Formula, Space group, System, Theory, Remark, Result, measured
Ge₂N₂O, "Cmc2₁, #36", "ε_biax = -3.6% in the (100) plane, all other strains zero", DFT-PBEsol, doubtful, direction-averaged hole mass mh (harmonic mean) 2.174 m₀; elastic strain energy 22.16 meV atom⁻¹, -
AsIn₆P₅, "C222, #21", ε_biax = -1.2% in the (001) plane, DFT-PBEsol, -, direction-averaged hole mass mh (harmonic mean) 0.087 m₀; elastic strain energy 2.098 meV atom⁻¹; half-trace of the in-plane stress tensor (compression negative) -1.074 GPa, -
3C-carborundum, "F4̄3m, #216", ε_biax = +0.5% in the (001) plane, DFT-PBEsol, -, direction-averaged hole mass mh (harmonic mean) 0.587 m₀; elastic strain energy 0.669 meV atom⁻¹; half-trace of the in-plane stress tensor (compression negative) 2.111 GPa, "unstrained SiC (3C, F-43m): hole mass = 0.45 m_e"
Ca2SiCO6, R32, -, DFT-PBEsol, doubtful, direction-averaged hole mass mh (harmonic mean) 4.584 m₀, -
AlCu₂InO₄, "C2/m, #12", -, DFT (LDA), doubtful, direction-averaged hole mass mh (harmonic mean) 3.092 m₀, -
rutile hafnium dioxide, "P4₂/mnm, #136", -, DFT-PBE, -, direction-averaged hole mass mh (harmonic mean) 2.005 m₀, -
double perovskite caesium silver indium bromide, "Fm3̄m, #225", -, DFT (r2SCAN), doubtful, direction-averaged hole mass mh (harmonic mean) 0.527 m₀, -
Ag₃BrCl₂, "Immm, #71", -, DFT-PBE, doubtful, direction-averaged hole mass mh (harmonic mean) 0.694 m₀, -
CaH₂O₂, -, "nanosheet, in the unit cell of CdH₂O₂", MS2, -, direction-averaged hole mass mh (harmonic mean) 1.315 m₀, -
ordered In₁.₅Al₀.₅O₃, "R3, #146", -, revTPSS, doubtful, direction-averaged hole mass mh (harmonic mean) 1.616 m₀, -
SiO2, C2/c, "+1.6% uniaxial strain along [001], other dimensions held", PW91, doubtful, direction-averaged hole mass mh (harmonic mean) 2.381 m₀, -
CdMgO₄Zn₂, "Cm, #8", ε_biax = +2% in the (001) plane, DFT-PBE, -, direction-averaged hole mass mh (harmonic mean) 0.565 m₀; elastic strain energy 4.210 meV atom⁻¹; half-trace of the in-plane stress tensor (compression negative) 2.778 GPa, -
ordered Sc₀.₅Al₀.₅N, "P4̄m2, #115", -, DFT (r2SCAN), -, direction-averaged hole mass mh (harmonic mean) 1.918 m₀, -
zirconium nitride bromide, -, "nanosheet, -2% in-plane biaxial strain", RPBE, -, "direction-averaged hole mass mh (harmonic mean) 1.941 m₀; elastic strain energy 10.80 meV atom⁻¹; average in-plane stress σ2D (+ tensile, − compressive) -4.426 N/m", -
AlBN₂, "Pmm2, #25", -, rev-vdW-DF2, doubtful, direction-averaged hole mass mh (harmonic mean) 1.090 m₀, -
corundum-type gallia, -, uniaxial [0001] strain of +1%, DFT (r2SCAN), -, direction-averaged hole mass mh (harmonic mean) 1.330 m₀; elastic strain energy 0.905 meV atom⁻¹; uniaxial stress σ (positive in tension) 3.151 GPa, -